Computed values

HSE06 gives the point defect Fe_i in α-quartz silica (charge +2, spin 2, about C1 symmetry, nucleus: O with 2 Si at 1.66 to 1.67 Å and 1 Fe at 2.25 Å, 2.25 Å from the atom with the most spin) (remark: the sign means little, as η is near 1) a ¹⁷O quadrupole coupling constant of -4.63 MHz and an EFG asymmetry parameter η of 0.94.
r2SCAN on HSE06 geometries predicts that the (C_O + N_O) complex in monoclinic hafnium oxide (charge +2, spin 1/2, on the O site with 3 Hf at a mean 2.08 Å and the O site with 3 Hf at a mean 2.08 Å, about C1 symmetry, nucleus: O with 4 Hf at 2.07 to 2.31 Å, 4.05 Å from the atom with the most spin) has a ¹⁷O quadrupole coupling constant of 0.80 MHz and a N↑ − N↓ in the atom's Voronoi cell of 0.019 electrons.